Relaxed structures from a DFT study of these cases:
- C on O's site with added H near the interface of amorphous HfO2 on amorphous InGa3Zn2O8
- C on O's site near the interface of amorphous HfO2 on amorphous InGa3Zn2O8

They can include metastable forms and reference structures, such as a clean host or a free molecule. Learned potentials proposed many of the starting structures, and made any amorphous part.

A periodic cell (CGa30Hf40In10O159Zn20, charge -1, net moment 1 μB), relaxed in r2SCAN:
260
Lattice="11 0 0 0 11 0 0 0 25.96" pbc="T T T"
O 6.304 8.381 0.02
Ga 0.881 4.829 0.2
O 0.633 1.311 0.358
Ga 1.829 9.328 0.552
O 4.524 5.733 0.748
O 4.288 10.978 0.658
O 0.574 8.008 0.806
O 3.471 8.447 0.917
Zn 4.775 1.879 0.98
O 10.284 5.812 0.955
In 9.723 2.438 1.075
O 7.704 9.952 1.341
Zn 7.286 0.85 1.716
O 1.846 5.496 1.687
O 7.191 5.859 1.705
Zn 7.095 7.962 1.796
In 9.797 9.816 1.825
O 1.048 10.349 1.923
Ga 1.407 1.29 2.106
O 6.227 2.615 2.138
Zn 5.723 4.569 2.088
Ga 4.517 9.768 2.091
O 3.164 2.021 2.166
Ga 0.521 6.763 2.274
O 9.061 7.777 2.322
O 0.593 3.033 2.358
O 9.354 0.863 2.458
Ga 8.904 5.603 2.527
In 3.481 6.764 2.471
O 8.9 3.716 2.557
Zn 2.65 3.833 2.694
O 5.247 8.077 2.868
O 5.776 0.059 2.974
O 1.717 7.853 3.157
O 4.251 4.898 3.377
O 3.354 10.166 3.469
Zn 7.558 2.856 3.634
O 10.595 5.794 3.564
Zn 4.06 1.011 3.703
Ga 1.514 9.666 3.723
Ga 0.175 4.063 3.868
O 1.189 0.767 4.037
O 10.319 9.65 3.97
O 8.165 6.069 4.266
In 10.101 0.808 4.491
O 1.905 4.267 4.55
In 9.081 7.954 4.482
Ga 6.762 10.662 4.457
Ga 5.471 7.893 4.723
O 7.126 8.9 4.679
O 8.028 1.003 4.905
O 3.483 6.902 4.868
O 10.259 2.975 5.028
O 6.591 3.584 5.079
O 3.692 2 5.249
Ga 3.467 5.053 5.156
Ga 7.223 5.205 5.545
O 1.642 9.332 5.578
O 5.912 6.458 5.74
O 5.875 0.269 5.946
In 1.912 1.271 6.002
Ga 2.776 8.037 6.116
Zn 5.068 2.916 6.183
O 4.588 8.71 6.326
O 9.774 7.906 6.433
O 10.851 0.338 6.509
Zn 0.046 9.322 6.679
Ga 7.48 1.128 6.752
Ga 10.456 3.431 6.8
O 4.072 4.55 6.825
Ga 4.75 10.404 7.091
O 7.99 5.198 7.236
O 1.056 2.658 7.319
O 10.562 5.173 7.302
O 3.042 0.044 7.372
Zn 5.675 7.246 7.444
O 9.106 2.326 7.535
O 6.334 2.337 7.555
Ga 9.129 6.648 7.617
O 2.034 7.47 7.694
O 8.359 10.767 7.729
Ga 9.978 0.645 8.168
O 7.446 7.677 8.193
Zn 0.922 5.929 8.308
O 0.394 9.862 8.638
O 5.826 10.43 8.558
In 7.719 3.63 8.668
Ga 4.221 4.713 8.758
Ga 7.45 9.444 8.817
O 4.546 6.71 8.906
Ga 2.205 10.389 8.892
Zn 1.784 2.699 9.022
O 3.785 2.916 9.112
Zn 5.552 1.523 9.17
O 10.204 6.969 9.207
O 6.026 4.679 9.44
Ga 2.845 7.448 9.435
O 3.478 9.224 9.53
O 2.371 5.533 9.595
O 1.99 0.821 9.975
O 10.02 1.03 9.986
O 7.271 2.037 10.044
Ga 10.686 8.764 10.016
O 8.898 9.463 10.127
In 6.348 6.619 10.222
O 8.856 4.216 10.411
O 6.376 8.813 10.445
O 1.339 7.937 10.588
O 4.83 0.711 10.715
Ga 9.559 5.907 10.688
Ga 4.856 9.899 10.689
O 1.226 3.21 10.78
Ga 8.396 0.864 10.923
Zn 0.557 0.489 11.169
In 3.399 2.114 11.16
O 8.188 6.961 11.163
Ga 1.924 4.917 11.429
Zn 7.376 3.396 11.602
O 3.612 4.131 11.679
O 0.001 5.36 11.659
Ga 7.867 8.916 11.68
O 0.018 9.66 11.829
O 5.243 6.537 11.969
In 10.44 3.132 12.052
O 7.484 10.787 12.114
O 8.697 1.985 12.398
O 4.429 9.32 12.37
Ga 1.116 8.125 12.486
Ga 5.033 4.848 12.597
O 2.064 6.402 12.784
O 0.266 1.269 12.924
O 3.076 1.153 12.957
C 6.313 3.503 13.202
Zn 5.664 8.028 13.18
O 1.238 3.784 13.368
O 10.576 7.467 13.393
O 7.562 8.327 13.368
Zn 10.277 10.544 13.418
Zn 3.442 10.311 13.589
O 9.583 4.295 13.695
Hf 0.168 5.557 13.846
Hf 7.3 1.151 13.973
O 2.101 8.687 14.039
Hf 1.814 2.071 14.166
O 4.21 5.254 14.314
Zn 8.995 7.702 14.485
Hf 3.128 6.91 14.628
O 8.755 10.92 14.572
O 4.886 7.888 14.948
O 5.564 1.812 15.041
O 0.134 10.423 15.158
O 8.458 2.259 15.321
Hf 5.202 3.789 15.255
O 1.59 5.731 15.302
O 6.089 10.449 15.253
O 2.951 10.903 15.389
O 3.107 2.968 15.535
Hf 8.734 4.274 15.597
O 9.998 5.934 15.601
O 6.911 5.054 15.661
O 0.653 1.867 15.825
Hf 9.877 0.852 16.051
O 8.041 7.94 16.121
Hf 1.504 9.427 16.128
Hf 4.684 0.493 16.333
Hf 6.177 8.723 16.337
O 2.651 7.652 16.572
O 10.943 8.077 16.809
O 0.003 4.03 16.983
Hf 0.616 6.154 17.032
Hf 1.841 2.976 17.204
O 5.304 3.94 17.26
O 4.692 9.695 17.475
O 9.854 10.407 17.528
O 8.422 4.316 17.613
O 5.455 7.157 17.595
O 6.003 1.112 17.759
Hf 9.065 8.48 17.812
O 3.475 1.753 17.895
O 9.519 1.849 17.856
Hf 6.741 5.541 17.871
O 2.054 10.107 17.888
O 2.166 4.843 18.004
O 7.294 9.547 18.05
Hf 3.644 8.04 18.381
O 1.01 1.75 18.675
O 8.173 6.804 18.701
Hf 10.026 3.647 18.786
Hf 5.251 2.739 18.893
O 10.73 5.752 18.87
O 1.668 7.52 19.032
Hf 10.153 0.472 19.219
Hf 2.661 0.448 19.348
Hf 6.554 10.972 19.375
O 6.108 4.666 19.558
O 10.103 8.384 19.592
O 3.841 6.395 19.659
O 6.961 2.057 19.87
Hf 1.783 5.617 19.905
O 4.648 0.899 20.047
O 3.417 9.4 20.016
O 8.825 4.5 20.187
O 0.787 10.721 20.206
O 8.464 10.791 20.173
O 0.715 3.913 20.295
Hf 9.441 6.449 20.419
O 9.835 2.096 20.461
O 4.127 3.405 20.463
Hf 0.904 8.722 20.535
O 6.209 9.759 21.03
O 2.347 1.57 21.159
Hf 4.733 5.289 21.192
Hf 7.639 3.281 21.299
O 0.389 6.745 21.288
O 8.076 7.659 21.345
Hf 0.549 2.326 21.496
O 2.656 5.566 21.746
Hf 4.394 9.02 21.845
Hf 8.177 9.597 21.86
Hf 4.192 1.98 22.027
O 5.312 7.162 22.012
O 10.306 9.427 21.988
O 6.622 4.877 22.053
O 2.306 8.41 22.105
O 9.12 5.631 22.427
O 6.212 2.128 22.517
O 4.203 10.928 22.526
O 4.226 3.955 22.923
Hf 7.254 6.645 22.945
O 8.685 2.804 22.973
O 0.46 3.476 23.122
Hf 1.647 6.74 23.07
O 0.436 0.928 23.228
O 7.273 8.67 23.541
O 8.713 10.748 23.528
Hf 10.713 10.144 23.782
Hf 9.643 4.381 23.899
O 3.172 1.688 24.036
O 0.359 8.181 23.984
O 4.295 8.894 24.013
Hf 7.101 2.178 24.4
O 3.121 6.347 24.408
O 0.331 5.77 24.517
O 5.813 5.95 24.487
Hf 1.266 2.176 24.646
Hf 3.928 10.829 24.555
O 6.074 0.281 24.677
O 8.532 6.471 24.707
Hf 4.147 4.472 24.799
O 1.919 10.255 24.943
O 8.048 3.873 25.125
Hf 7.518 9.957 25.17
O 5.427 2.987 25.404
Hf 10.212 7.334 25.401
Hf 4.656 7.441 25.364
O 10.688 3.482 25.528
O 2.34 3.808 25.481
O 9.63 9.389 25.539
Zn 7.215 5.45 25.815
O 8.203 1.233 25.885

A periodic cell (CGa30Hf40In10O159Zn20, charge -1, net moment 1 μB), relaxed in r2SCAN:
260
Lattice="11 0 0 0 11 0 0 0 25.96" pbc="T T T"
Ga 0.855 4.815 0.217
O 0.639 1.306 0.336
Ga 1.83 9.32 0.542
O 4.285 10.973 0.632
O 4.504 5.722 0.681
O 0.651 7.925 0.72
O 10.264 5.792 0.925
O 3.482 8.45 0.889
Zn 4.776 1.873 1.004
In 9.714 2.434 1.089
O 7.681 9.947 1.322
Zn 7.287 0.846 1.748
O 1.842 5.482 1.68
O 7.185 5.871 1.692
Zn 7.093 7.969 1.815
In 9.776 9.827 1.849
O 1.015 10.326 1.889
Ga 1.397 1.281 2.106
O 3.152 2.018 2.148
O 6.235 2.6 2.126
Ga 4.518 9.767 2.092
Zn 5.776 4.547 2.158
O 0.572 3.031 2.338
Ga 0.513 6.759 2.26
O 9.093 7.777 2.283
O 9.328 0.862 2.459
O 8.86 3.707 2.535
Ga 8.895 5.583 2.534
In 3.472 6.763 2.479
Zn 2.667 3.827 2.694
O 5.245 8.068 2.844
O 5.764 0.046 2.986
O 1.703 7.857 3.131
O 4.266 4.906 3.355
O 3.324 10.167 3.433
O 10.594 5.776 3.54
Zn 4.049 1 3.702
Zn 7.582 2.798 3.668
Ga 1.491 9.662 3.722
Ga 0.195 4.055 3.878
O 1.185 0.76 4.012
O 10.336 9.643 3.976
O 8.161 6.064 4.256
In 10.104 0.805 4.513
O 1.93 4.264 4.532
In 9.092 7.945 4.484
Ga 6.759 10.659 4.48
O 7.134 8.887 4.646
Ga 5.482 7.88 4.712
O 8.028 1.012 4.919
O 3.483 6.896 4.86
O 10.246 2.982 5.027
O 6.58 3.579 5.066
Ga 3.498 5.042 5.162
O 3.714 1.985 5.251
Ga 7.235 5.186 5.551
O 1.655 9.337 5.582
O 5.915 6.438 5.73
O 5.921 0.237 6.011
In 1.933 1.239 6.003
Ga 2.793 8.039 6.118
Zn 5.098 2.882 6.195
O 4.609 8.701 6.335
O 9.778 7.906 6.443
O 10.857 0.342 6.534
Zn 0.041 9.335 6.669
Ga 7.517 1.117 6.785
Ga 10.471 3.416 6.805
O 4.093 4.52 6.837
Ga 4.782 10.379 7.142
O 1.097 2.679 7.296
O 7.988 5.174 7.256
O 10.58 5.17 7.283
O 3.076 0.037 7.399
Zn 5.714 7.258 7.426
O 6.367 2.324 7.602
O 9.139 2.32 7.596
Ga 9.159 6.613 7.603
O 2.065 7.463 7.71
O 8.374 10.773 7.819
Ga 10.009 0.64 8.226
O 7.467 7.648 8.238
Zn 0.988 5.892 8.252
In 7.741 3.615 8.715
O 0.398 9.876 8.666
O 5.827 10.389 8.652
Ga 4.269 4.691 8.752
O 4.594 6.69 8.895
Ga 7.49 9.415 8.86
Ga 2.228 10.36 8.892
Zn 1.842 2.659 8.985
O 3.831 2.89 9.148
Zn 5.557 1.545 9.213
O 10.239 6.929 9.205
Ga 2.898 7.424 9.433
O 6.052 4.641 9.536
O 2.434 5.497 9.592
O 3.499 9.205 9.571
O 2.018 0.788 9.997
Ga 10.73 8.7 9.986
O 9.987 1.057 10.091
O 7.237 2.097 10.193
In 6.366 6.608 10.211
O 8.957 9.386 10.176
O 8.982 4.132 10.472
O 6.439 8.778 10.51
O 1.375 7.894 10.588
Ga 9.628 5.871 10.66
Ga 4.913 9.896 10.659
O 4.905 0.715 10.802
O 1.304 3.17 10.775
Ga 8.337 0.842 10.982
Zn 0.567 0.414 11.15
In 3.409 2.072 11.162
O 8.217 6.847 11.211
Ga 1.992 4.879 11.386
O 0.093 5.344 11.627
Zn 7.48 3.45 11.746
O 3.679 4.087 11.747
Ga 7.962 8.763 11.702
In 10.431 3.054 11.881
O 5.178 6.628 11.946
O 0.089 9.635 11.86
O 7.579 10.648 12.197
O 4.489 9.37 12.381
O 8.566 1.912 12.53
Ga 1.161 8.097 12.464
Ga 4.923 5.011 12.678
O 2.138 6.392 12.802
O 0.198 1.272 12.9
O 3.041 1.13 12.977
Zn 5.692 8.083 13.171
C 6.527 4.088 13.319
O 1.372 3.777 13.358
O 10.62 7.443 13.377
O 7.604 8.241 13.423
Zn 10.339 10.428 13.44
O 9.756 4.14 13.639
Zn 3.423 10.305 13.559
Hf 0.25 5.527 13.756
Hf 7.417 0.781 14.006
O 2.115 8.698 14.047
Hf 1.719 2.033 14.103
O 4.201 5.287 14.435
Zn 9.004 7.557 14.532
O 7.037 4.394 14.587
Hf 3.132 6.961 14.665
O 8.848 10.642 14.718
O 5.664 1.789 14.831
O 4.922 7.892 14.961
O 0.28 10.525 15.135
Hf 5.018 3.657 15.241
O 6.171 10.416 15.248
O 8.54 2.073 15.287
O 1.591 5.744 15.301
O 3.041 10.829 15.424
O 3.131 2.857 15.538
Hf 8.928 4.062 15.501
O 9.971 5.905 15.461
O 0.634 1.92 15.834
Hf 9.936 0.795 16.093
Hf 1.547 9.438 16.142
O 7.989 7.752 16.219
Hf 4.761 0.484 16.26
Hf 6.191 8.682 16.373
O 2.674 7.691 16.585
O 10.905 8.069 16.747
O 10.849 4.024 16.905
Hf 0.502 6.123 16.947
O 5.453 4.035 17.124
Hf 1.802 2.958 17.201
O 8.222 4.492 17.324
O 4.748 9.745 17.488
O 5.43 7.188 17.634
O 9.956 10.402 17.581
O 5.996 1.182 17.706
Hf 9.084 8.504 17.823
O 3.462 1.839 17.911
O 9.473 1.875 17.869
O 2.1 10.117 17.896
O 2.048 4.839 17.957
O 7.351 9.621 17.993
Hf 6.746 5.666 18.065
Hf 3.598 8.098 18.42
O 0.976 1.778 18.65
Hf 9.991 3.679 18.797
O 10.649 5.782 18.808
O 8.124 6.915 18.812
Hf 5.24 2.792 18.857
O 1.629 7.584 19.048
Hf 10.117 0.514 19.264
Hf 6.535 0.013 19.354
Hf 2.67 0.483 19.353
O 5.975 4.733 19.563
O 3.761 6.409 19.643
O 10.078 8.399 19.598
O 6.933 2.12 19.845
Hf 1.73 5.673 19.873
O 4.656 0.924 20.001
O 8.645 4.534 19.985
O 3.414 9.453 20.026
O 0.607 3.954 20.235
O 0.776 10.762 20.19
O 8.433 10.837 20.182
O 4.121 3.401 20.45
Hf 9.424 6.441 20.434
O 9.792 2.166 20.479
Hf 0.863 8.762 20.576
O 6.202 9.761 20.984
O 2.335 1.622 21.133
Hf 4.656 5.287 21.231
Hf 7.656 3.286 21.347
O 0.354 6.753 21.267
O 8.12 7.655 21.393
Hf 0.536 2.361 21.513
O 2.58 5.533 21.713
Hf 4.385 9.035 21.859
Hf 8.156 9.605 21.874
Hf 4.189 2.006 22.043
O 6.578 4.866 22.023
O 5.294 7.162 21.976
O 10.303 9.464 21.971
O 2.298 8.395 22.085
O 9.066 5.471 22.308
O 6.216 2.143 22.484
O 4.197 10.948 22.501
O 4.201 3.971 22.921
Hf 7.22 6.624 22.934
O 8.678 2.776 23.007
O 0.461 3.506 23.102
Hf 1.624 6.723 23.082
O 0.414 0.946 23.197
O 7.243 8.666 23.519
O 8.71 10.736 23.52
Hf 10.716 10.147 23.795
Hf 9.607 4.396 23.933
O 0.317 8.167 23.939
O 3.156 1.688 24.008
O 4.287 8.904 23.994
Hf 7.086 2.162 24.417
O 3.128 6.358 24.352
O 0.309 5.761 24.496
O 5.819 5.956 24.453
O 6.057 0.267 24.632
Hf 1.253 2.18 24.641
O 8.566 6.393 24.61
Hf 3.911 10.834 24.553
Hf 4.137 4.476 24.838
O 1.891 10.241 24.908
O 8.017 3.865 25.139
Hf 7.505 9.962 25.176
O 5.401 2.966 25.376
Hf 10.2 7.337 25.405
Hf 4.655 7.448 25.367
O 10.669 3.462 25.506
O 2.317 3.815 25.456
O 9.625 9.373 25.52
Zn 7.196 5.459 25.812
O 8.186 1.2 25.858
O 6.326 8.35 25.947

A periodic cell (CGa30Hf40In10O159Zn20, charge -1, net moment 1 μB), relaxed in r2SCAN:
260
Lattice="11 0 0 0 11 0 0 0 25.96" pbc="T T T"
Ga 0.873 4.841 0.21
O 0.645 1.321 0.341
Ga 1.841 9.341 0.541
O 4.293 10.983 0.632
O 4.518 5.749 0.676
O 0.629 7.976 0.751
O 10.287 5.817 0.931
O 3.486 8.462 0.886
Zn 4.794 1.88 1
In 9.739 2.439 1.089
O 7.707 9.961 1.314
Zn 7.308 0.85 1.739
O 1.855 5.494 1.679
O 7.182 5.862 1.708
Zn 7.097 7.974 1.804
In 9.796 9.82 1.842
O 1.036 10.344 1.896
Ga 1.41 1.284 2.112
O 3.166 2.017 2.144
O 6.265 2.586 2.124
Ga 4.523 9.766 2.084
Zn 5.806 4.527 2.196
O 0.593 3.034 2.344
Ga 0.531 6.768 2.266
O 9.075 7.776 2.287
O 9.35 0.863 2.457
O 8.892 3.718 2.535
Ga 8.907 5.598 2.526
In 3.493 6.754 2.467
Zn 2.659 3.822 2.689
O 5.253 8.064 2.84
O 5.773 0.038 2.967
O 1.728 7.86 3.13
O 4.267 4.881 3.346
O 3.343 10.162 3.441
O 10.606 5.788 3.546
Zn 4.062 0.996 3.693
Zn 7.629 2.782 3.665
Ga 1.511 9.663 3.721
Ga 0.187 4.057 3.875
O 1.198 0.755 4.022
O 10.345 9.628 3.967
O 8.175 6.053 4.259
In 10.114 0.782 4.509
O 1.923 4.248 4.538
In 9.097 7.935 4.486
Ga 6.762 10.638 4.455
O 7.137 8.87 4.646
Ga 5.489 7.866 4.707
O 3.483 6.864 4.842
O 8.03 0.988 4.904
O 10.243 2.96 5.01
O 6.583 3.569 5.029
O 3.713 1.989 5.232
Ga 3.498 5.015 5.153
Ga 7.232 5.172 5.533
O 1.654 9.311 5.576
O 5.911 6.42 5.721
O 5.905 0.204 5.981
In 1.94 1.257 6.006
Ga 2.78 7.999 6.093
Zn 5.107 2.873 6.161
O 4.594 8.659 6.329
O 10.869 0.315 6.525
O 9.756 7.889 6.457
Zn 0.047 9.297 6.663
Ga 7.502 1.075 6.764
Ga 10.459 3.383 6.789
O 4.103 4.501 6.83
Ga 4.76 10.345 7.106
O 7.952 5.147 7.249
O 10.535 5.145 7.243
O 1.086 2.673 7.314
O 3.068 0.03 7.39
Zn 5.662 7.196 7.432
O 6.343 2.287 7.565
O 9.128 2.276 7.561
Ga 9.127 6.584 7.603
O 2.048 7.408 7.677
O 8.362 10.723 7.782
Ga 9.999 0.593 8.19
Zn 0.953 5.85 8.196
O 7.429 7.595 8.239
O 5.806 10.331 8.617
In 7.734 3.567 8.665
Ga 4.248 4.628 8.745
O 0.398 9.815 8.651
Ga 7.465 9.37 8.829
O 4.561 6.619 8.925
Ga 2.21 10.343 8.875
Zn 1.762 2.62 9.04
O 3.782 2.846 9.147
Zn 5.553 1.444 9.163
O 10.197 6.873 9.22
Ga 2.847 7.377 9.411
O 6.038 4.557 9.544
O 3.466 9.155 9.526
O 2.351 5.456 9.556
O 2.018 0.755 10.01
O 10.037 0.979 10.037
O 7.289 1.932 10.042
Ga 10.705 8.661 9.979
O 8.922 9.363 10.148
In 6.362 6.537 10.206
O 8.874 4.104 10.49
O 6.402 8.721 10.504
O 1.34 7.837 10.593
Ga 4.87 9.828 10.633
Ga 9.575 5.818 10.678
O 4.907 0.648 10.776
O 1.172 3.135 10.811
Ga 8.405 0.761 10.909
Zn 0.573 0.396 11.178
In 3.435 2.037 11.153
O 8.195 6.833 11.236
Ga 1.869 4.869 11.328
Zn 7.313 3.296 11.556
O 3.507 4.073 11.716
O 0.014 5.293 11.701
Ga 7.929 8.732 11.684
O 0.045 9.586 11.852
In 10.373 3.043 12.02
O 5.297 6.437 12.009
O 7.625 10.624 12.165
O 4.407 9.233 12.324
O 8.589 1.896 12.446
Ga 1.104 8.038 12.473
Ga 4.806 4.861 12.681
O 2.082 6.348 12.827
O 3.078 1.065 12.941
O 0.217 1.216 12.942
C 6.095 3.443 13.058
Zn 5.658 7.981 13.133
O 10.574 7.389 13.42
O 7.545 8.282 13.427
O 1.306 3.686 13.535
Zn 3.443 10.23 13.544
Zn 10.335 10.365 13.456
O 9.641 4.173 13.739
Hf 0.212 5.471 13.842
Hf 7.476 0.76 13.922
O 6.056 2.418 14.028
Hf 1.773 1.908 14.143
O 2.04 8.671 14.05
O 4.191 5.314 14.463
Zn 8.952 7.539 14.511
Hf 3.094 7.002 14.672
O 8.832 10.633 14.748
O 4.87 8.026 14.928
O 0.254 10.531 15.132
O 5.973 10.834 15.208
O 8.53 2.108 15.287
Hf 5.17 3.845 15.3
O 1.589 5.771 15.347
O 2.939 10.804 15.353
O 3.43 2.602 15.549
O 6.974 4.897 15.608
O 9.942 5.903 15.573
Hf 8.827 4.125 15.652
O 0.723 1.875 15.899
Hf 9.937 0.833 16.094
O 7.959 7.904 16.15
Hf 1.467 9.43 16.19
Hf 6.168 8.833 16.302
Hf 4.463 0.549 16.436
O 2.692 7.739 16.592
O 10.894 8.058 16.782
O 10.909 4.008 16.945
Hf 0.5 6.107 17.006
Hf 1.829 2.951 17.246
O 5.188 4.079 17.257
O 4.692 9.825 17.481
O 8.389 4.314 17.649
O 5.493 7.304 17.552
O 9.979 10.395 17.554
O 5.961 1.271 17.655
Hf 6.772 5.611 17.831
Hf 9.046 8.517 17.801
O 9.512 1.836 17.877
O 7.318 9.689 17.943
O 2.078 10.224 17.873
O 3.439 1.794 17.973
O 2.084 4.837 17.98
Hf 3.639 8.08 18.416
O 0.987 1.851 18.707
O 8.165 6.849 18.692
Hf 10.021 3.65 18.836
Hf 5.261 2.841 18.893
O 10.703 5.763 18.87
O 1.664 7.591 19.05
Hf 6.539 0.07 19.329
Hf 10.142 0.482 19.261
Hf 2.683 0.473 19.433
O 6.099 4.763 19.497
O 3.831 6.415 19.598
O 10.076 8.414 19.576
O 6.972 2.123 19.831
Hf 1.759 5.665 19.893
O 4.681 0.955 20.021
O 3.449 9.468 19.999
O 8.439 10.832 20.143
O 8.81 4.521 20.188
O 0.803 10.758 20.21
O 0.69 3.966 20.314
Hf 9.424 6.468 20.439
O 9.834 2.123 20.481
O 4.152 3.451 20.467
Hf 0.859 8.75 20.573
O 6.207 9.812 20.961
O 2.363 1.635 21.164
Hf 4.729 5.339 21.198
Hf 7.65 3.297 21.335
O 0.372 6.769 21.273
O 8.065 7.685 21.327
Hf 0.551 2.369 21.526
O 2.654 5.613 21.709
Hf 8.151 9.625 21.848
Hf 4.405 9.066 21.857
O 6.622 4.905 22.015
O 5.31 7.202 21.973
O 10.293 9.463 21.959
Hf 4.206 2.046 22.07
O 2.311 8.436 22.074
O 9.11 5.652 22.414
O 6.228 2.156 22.498
O 4.212 10.977 22.505
O 4.236 4.011 22.921
O 8.7 2.833 22.985
Hf 7.256 6.667 22.954
O 0.466 3.519 23.123
Hf 1.649 6.761 23.082
O 0.433 0.957 23.212
O 7.262 8.696 23.507
O 8.713 10.766 23.499
Hf 10.712 10.166 23.78
Hf 9.631 4.426 23.933
O 0.343 8.198 23.942
O 3.175 1.719 24.018
O 4.303 8.927 23.988
Hf 7.105 2.191 24.421
O 5.828 5.981 24.446
O 3.132 6.384 24.366
O 0.329 5.791 24.5
O 6.072 0.295 24.644
Hf 3.922 10.854 24.555
Hf 1.265 2.201 24.652
O 8.542 6.463 24.692
Hf 4.155 4.501 24.837
O 1.913 10.265 24.914
O 8.033 3.897 25.128
Hf 7.521 9.987 25.17
O 5.422 2.991 25.383
Hf 10.216 7.359 25.403
Hf 4.666 7.469 25.363
O 10.683 3.49 25.517
O 2.334 3.836 25.457
O 9.637 9.402 25.505
O 8.213 1.224 25.849
Zn 7.189 5.472 25.823
O 6.331 8.384 25.945
